Calculated properties

Crystal; Space group; Method; Remark; Heat of formation [eV/atom]
MgZn3S2Te2; R3m; PET-MAD-S 1.6 (machine-learned potential); -; -0.8
Pb2MgZnSe4; Pmmm; LDA; doubtful: it includes the strain energy of another functional's geometry; -0.5